Simulation summary

r2SCAN+rVV10 gives amorphous Si-N (7 at.% N, balance Si, ρ = 2.336 g/cm³) (remark: a learned potential made the glass; this method failed its lab check; its conductivities tend to be low) an Allen-Feldman thermal conductivity at 300 K of 0.787 W m⁻¹ K⁻¹ and a thermal diffusivity (300 K) of 0.464 mm²/s.
r2SCAN+rVV10 predicts that amorphous Zr0.54Hf0.27Al0.19O1.91 (remark: a learned potential made the glass; this method failed its lab check; its conductivities tend to be low) has an Allen-Feldman thermal conductivity at 300 K of 0.954 W m⁻¹ K⁻¹ and a thermal diffusivity (300 K) of 0.379 mm²/s.
r2SCAN+rVV10 gives amorphous Hf0.58La0.21Ti0.21O1.9 (remark: a learned potential made the glass; this method failed its lab check; its conductivities tend to be low) an Allen-Feldman thermal conductivity at 300 K of 0.806 W m⁻¹ K⁻¹ and a thermal diffusivity (300 K) of 0.331 mm²/s.
r2SCAN+rVV10 gives amorphous Al0.45Y0.24Si0.19Hf0.12O1.66 (remark: a learned potential made the glass; this method failed its lab check; its conductivities tend to be low) an Allen-Feldman thermal conductivity at 300 K of 0.884 W m⁻¹ K⁻¹ and a thermal diffusivity (300 K) of 0.385 mm²/s.
r2SCAN+rVV10 gives amorphous Si0.69P0.21Sr0.1O2 (remark: a learned potential made the glass; the cells have voids; this method failed its lab check; its conductivities tend to be low) an Allen-Feldman thermal conductivity at 300 K of 0.753 W m⁻¹ K⁻¹ and a thermal diffusivity (300 K) of 0.434 mm²/s.
r2SCAN+rVV10 gives amorphous silicon-carbon-nitrogen-hydrogen (53 at.% Si, 10 at.% C, 11 at.% N and 26 at.% H, ρ = 2.254 g/cm³) (remark: a learned potential made the glass; the alloy has partly unmixed; this method failed its lab check; its conductivities tend to be low) an Allen-Feldman thermal conductivity at 300 K of 0.662 W m⁻¹ K⁻¹ and a thermal diffusivity (300 K) of 0.360 mm²/s.
r2SCAN+rVV10 gives amorphous Hf85Lu9Sr6 oxide (remark: a learned potential made the glass; this method failed its lab check; its conductivities tend to be low) an Allen-Feldman thermal conductivity at 300 K of 0.801 W m⁻¹ K⁻¹ and a thermal diffusivity (300 K) of 0.322 mm²/s.
r2SCAN+rVV10 gives amorphous Ge50Sn10Te23S17 (remark: a learned potential made the glass; this method failed its lab check; its conductivities tend to be low) an Allen-Feldman thermal conductivity at 300 K of 0.203 W m⁻¹ K⁻¹ and a thermal diffusivity (300 K) of 0.138 mm²/s.
r2SCAN+rVV10 gives amorphous In0.85Ge0.15O1.57 (remark: a learned potential made the glass; this method failed its lab check; its conductivities tend to be low) an Allen-Feldman thermal conductivity at 300 K of 0.740 W m⁻¹ K⁻¹ and a thermal diffusivity (300 K) of 0.302 mm²/s.
r2SCAN+rVV10 predicts that amorphous Zn0.62In0.17Ge0.15Ga0.06O1.27 (remark: a learned potential made the glass; this method failed its lab check; its conductivities tend to be low) has an Allen-Feldman thermal conductivity at 300 K of 0.742 W m⁻¹ K⁻¹ and a thermal diffusivity (300 K) of 0.283 mm²/s.
r2SCAN+rVV10 gives amorphous As39Se52Te9 (remark: a learned potential made the glass; this method failed its lab check; its conductivities tend to be low) an Allen-Feldman thermal conductivity at 300 K of 0.149 W m⁻¹ K⁻¹ and a thermal diffusivity (300 K) of 0.110 mm²/s.
r2SCAN+rVV10 predicts that amorphous Hf0.55Ta0.34Y0.11O2.12 (remark: a learned potential made the glass; this method failed its lab check; its conductivities tend to be low) has an Allen-Feldman thermal conductivity at 300 K of 0.811 W m⁻¹ K⁻¹ and a thermal diffusivity (300 K) of 0.328 mm²/s.
r2SCAN+rVV10 gives amorphous Ta0.5Ti0.24La0.15Nb0.11O2.23 (remark: a learned potential made the glass; this method failed its lab check; its conductivities tend to be low) an Allen-Feldman thermal conductivity at 300 K of 0.736 W m⁻¹ K⁻¹ and a thermal diffusivity (300 K) of 0.325 mm²/s.
r2SCAN+rVV10 gives amorphous Si74P26 oxide (remark: a learned potential made the glass; the cells have voids; this method failed its lab check; its conductivities tend to be low) an Allen-Feldman thermal conductivity at 300 K of 0.823 W m⁻¹ K⁻¹ and a thermal diffusivity (300 K) of 0.488 mm²/s.
r2SCAN+rVV10 gives amorphous In0.61Si0.28Sn0.11O1.7 (remark: a learned potential made the glass; this method failed its lab check; its conductivities tend to be low) an Allen-Feldman thermal conductivity at 300 K of 0.633 W m⁻¹ K⁻¹ and a thermal diffusivity (300 K) of 0.277 mm²/s.
r2SCAN+rVV10 gives amorphous B0.61Si0.28Zr0.11O1.7 (remark: a learned potential made the glass; this method failed its lab check; its conductivities tend to be low) an Allen-Feldman thermal conductivity at 300 K of 0.597 W m⁻¹ K⁻¹ and a thermal diffusivity (300 K) of 0.344 mm²/s.
r2SCAN+rVV10 predicts that amorphous In51Sn29Zn12Ge8 oxide (remark: a learned potential made the glass; this method failed its lab check; its conductivities tend to be low) has an Allen-Feldman thermal conductivity at 300 K of 0.766 W m⁻¹ K⁻¹ and a thermal diffusivity (300 K) of 0.308 mm²/s.
r2SCAN+rVV10 predicts that amorphous As49Te51 (remark: a learned potential made the glass; this method failed its lab check; its conductivities tend to be low) has an Allen-Feldman thermal conductivity at 300 K of 0.137 W m⁻¹ K⁻¹ and a thermal diffusivity (300 K) of 0.108 mm²/s.
r2SCAN+rVV10 gives amorphous Sn0.41Al0.26In0.18Zn0.15O1.63 (remark: a learned potential made the glass; this method failed its lab check; its conductivities tend to be low) an Allen-Feldman thermal conductivity at 300 K of 0.789 W m⁻¹ K⁻¹ and a thermal diffusivity (300 K) of 0.316 mm²/s.
r2SCAN+rVV10 gives amorphous Hf68Al17Si15 oxynitride with 50% N (remark: a learned potential made the glass; this method failed its lab check; its conductivities tend to be low) an Allen-Feldman thermal conductivity at 300 K of 0.724 W m⁻¹ K⁻¹ and a thermal diffusivity (300 K) of 0.307 mm²/s.
r2SCAN+rVV10 predicts that amorphous Sn0.59Al0.22W0.19O2.08 (remark: a learned potential made the glass; this method failed its lab check; its conductivities tend to be low) has an Allen-Feldman thermal conductivity at 300 K of 0.711 W m⁻¹ K⁻¹ and a thermal diffusivity (300 K) of 0.307 mm²/s.
r2SCAN+rVV10 predicts that amorphous Zr0.4La0.38Ba0.15Ge0.07O1.66 (remark: a learned potential made the glass; this method failed its lab check; its conductivities tend to be low) has an Allen-Feldman thermal conductivity at 300 K of 0.690 W m⁻¹ K⁻¹ and a thermal diffusivity (300 K) of 0.323 mm²/s.
r2SCAN+rVV10 predicts that amorphous Ge0.31As0.38Se0.31 (remark: a learned potential made the glass; this method failed its lab check; its conductivities tend to be low) has an Allen-Feldman thermal conductivity at 300 K of 0.188 W m⁻¹ K⁻¹ and a thermal diffusivity (300 K) of 0.127 mm²/s.
r2SCAN+rVV10 gives amorphous Ta0.54Nb0.46O2.5 (remark: a learned potential made the glass; the cells have voids; this method failed its lab check; its conductivities tend to be low) an Allen-Feldman thermal conductivity at 300 K of 0.640 W m⁻¹ K⁻¹ and a thermal diffusivity (300 K) of 0.314 mm²/s.